At the SOGGA level, a neutral Al antisite on the Au site (12-fold site) in Au3Al2 (R-3m) (gold-rich, 35 atoms/cell) (remark: doubtful: it includes the strain energy of another functional's geometry) shows a formation enthalpy of 0.5 eV. At the PBEsol level, a neutral Cd vacancy (site 1 of 5) in Pb2Cd5Te7 (P1) (28-atom cell, from the pure elements) shows a formation enthalpy of 1.9 eV. According to r2SCAN+D4, neutral O at an interstitial site in ordered Ga0.875Al0.125As0.25Sb0.75 (Cm) (relative to the pure elements, supercell of 32 atoms) has a formation enthalpy of -2.0 eV. According to r2SCAN+SOC, a neutral Ag vacancy (next to 2 Ag, 5 Ca and 2 Sr) in ordered Sr0.25Ca0.75Ag (Pmm2) (relative to the pure elements, supercell of 32 atoms) (remark: doubtful: it includes the strain energy of another functional's geometry) has a formation enthalpy of 0.8 eV.